DFT results

| Formula | Symmetry | Case | Theory | Result |
|---|---|---|---|---|
| Ca2 O1 Se1 | P4/mmm | - | WC | calculated energy band gap 1.98 eV |
| YGaN2 | P-4m2 | -1% biaxial strain in the (001) plane | GGA-PBEsol | bulk modulus 142 GPa |